## monoclinic ZrO2 (P21/c), Sc on Zr's site, charge +1, spin 1, about C1 symmetry, nucleus: O with 3 Zr at 2.06 to 2.14 Å, 2.73 Å from the atom with the most spin
r2SCAN on HSE06 geometries results
remark: a lower, rearranged state exists
¹⁷O NQCC: 0.92 MHz
spin-up minus spin-down electron count in the atom's Voronoi cell: 0.053 electrons

## a single Co adatom on Ta(110) with Ni in a quarter of its top layer
r2SCAN+rVV10 results
remark: this method missed its lab check on metal adatoms; the adatom is metastable, as it's lower once it enters or rearranges the surface; the adatom is partly embedded, or the surface buckles under it; functionals disagree on its spin; the slab's magnetism may be an artefact; the added element's arrangement is assumed
adatom adsorption energy, E_ads = E(slab+atom) − E(slab) − E(atom): -4.590 eV